Calculated properties

zircon-type lutetium orthovanadate, O vacancy
functional: r²SCAN with HSE06 band edges
remark: further charges may be stable
trap level Et − Ev (2+/+): 3.28 eV
trap depth Ec − Et (2+/+): 1.20 eV

ScFeC2 (space group P4/nmm)
functional: r²SCAN + spin-orbit coupling
orbital moment μL of Sc for spins parallel to the c axis: -0.001 μB
orbital moment μL of Fe for spins parallel to the c axis: 0.040 μB
orbital moment μL of Sc for spins parallel to the a axis: -0.002 μB
orbital moment μL of Fe for spins parallel to the a axis: 0.036 μB

Au2Ba6Ga (space group Fmmm)
functional: r²SCAN+rVV10
magnitude of the Ga spin magnetic moment with spin-orbit coupling: 0.23 μB

Mo2O9Zn3 (space group P2_1/m), Zn self-interstitial, in the growth regime where the defect forms most readily
functional: r²SCAN with HSE06 band edges
remark: further charges may be stable
defect formation energy of the +1 charge state for EF at the valence band edge: -0.07 eV

LaFeAsO (La-1111) (space group P4/nmm)
functional: HSE06
calculated min. direct gap: 1.32 eV

CaCo4Ge2Sn4 (space group I-42m)
functional: r²SCAN
magnetic ordering (Curie) temperature: 6.2 K
mean-field transition temperature TMF: 7.1 K
asymptotic Curie temperature: 7.1 K

Au2Ga8Pd3 (space group Cmmm)
functional: r²SCAN
electric field gradient Vzz at Au: 6.05 ×10²¹ V/m²
EFG asymmetry (Au): 0.08
abs(CQ) for Au: 80.0 MHz
highest-frequency Au NQR line: 40.0 MHz

EuO5SiTi (space group C2/c)
functional: r²SCAN+U
magnetic ordering (Curie) temperature: 3.2 K
mean-field transition temperature TMF: 3.7 K
asymptotic Curie temperature: 3.7 K
energy width of the spin-wave spectrum: 0.41 meV
spin wave stiffness D: 1.7 meV Å²
micromagnetic exchange stiffness: 0.05 pJ/m